Calculated properties

Formula  Symmetry  Theory  Optical birefringence at λ = 589 nm (provided ħω is below the direct bandgap)  Real part of the refractive index at 589 nm (provided the direct gap exceeds the photon energy)
TiHg3GeF10  P21  r2SCAN with independent particles and HSE06's gap, at 589 nm  0.492  1.95
CsNbMoO6  Ima2  r2SCAN with independent particles and HSE06's gap, at 589 nm  0.177  2.23
foordite (Nb2SnO6)  -  r2SCAN+rVV10 with independent particles and HSE06's gap, at 589 nm  0.340  2.65
Cs2Pd3S4  Fmmm  r2SCAN+rVV10 with independent particles and HSE06's gap, at 589 nm  0.090  2.79